* Zn2NiCo11Ru2 (I4/mmm), (001) in-plane biaxial strain of -1%: PBEsol unit cell dimension a 4.954 Å, unit-cell parameter c 14.18 Å, crystal density 9.925 g/cm³, mean nearest-neighbour (NN) spacing 2.474 Å, shortest bond length from Zn to its first coordination sphere 2.477 Å, maximum first-shell bond length around zinc 2.504 Å
* Al4In2As3P3 (P3m1), (0001) in-plane biaxial strain of -0.75%: optPBE-vdW me* 0.34 m₀
* Sn2PbBeAs4 (I-4): HSE12s theoretical band gap 0.00 eV
* SnPb3MgSe5 (R3m): HSE06 theoretical Eg^dir 0.619 eV
* Ga7Pt2Sc (I4/mmm): SevenNet-0 (machine-learned potential) G_VRH 14.09 GPa, VRH Young's modulus 40.12 GPa, C11 122.3 GPa, C12 55.89 GPa, C13 82.00 GPa, C33 106.1 GPa
* WPb3O6 (Fm-3m): PET-OMAD-S (machine-learned potential) atomic volume 15.7 Å³/atom
* In3Pd2Y3 (P-62m), (0001) in-plane biaxial strain of -1.6%: r2SCAN+D3(BJ) density of states within about 0.2 eV of the Fermi energy 0.598 states/eV per atom, ⟨σ∥⟩ (tension positive) -1.980 GPa
* Mn2TmGe2 (I4/mmm), +3% (110) biaxial strain, out-of-plane dimension fixed: rMS-RPBEl theoretical band gap 0.00 eV
* La2AsSb (Imma): PET-OMAD-S (machine-learned potential) ΔHf -1.20 eV atom⁻¹
* lutetium sesquisulfide (R-3m), (0001) in-plane biaxial strain of +2%: rev-vdW-DF2 atomic volume 25.6 Å³/atom
* BaSrCl4 (P4/mmm): GAM (remark: doubtful) hole conductivity effective mass (directional harmonic mean) 1.280 m₀
* GaCoSc2Ge (C2/m), -3% axial strain in the [100] direction: r²SCAN density of states within about 0.2 eV of the Fermi energy 0.573 states/eV per atom, strain-induced change in total energy 7.444 meV atom⁻¹, uniaxial stress (tension positive) -4.735 GPa
* ordered ZrSe1.25S0.75 (Pm): rVV10 G_VRH 17.31 GPa, VRH Young's modulus 44.57 GPa, ν_VRH 0.288
* Pt2ZrY (P4/mmm): HSE12s density of states within about 0.2 eV of the Fermi energy 0.587 states/eV per atom, mean carrier speed at the Fermi energy 5.954 10⁵ m/s
* Zn2Mg4Ba3Sb6 (P31m): PET-MAD-S 1.6 (machine-learned potential) atomic volume 31.3 Å³/atom
* MgCuZn2Se4 (I-42m), +2% uniaxial strain along [100]: r²SCAN atomic volume 23.1 Å³/atom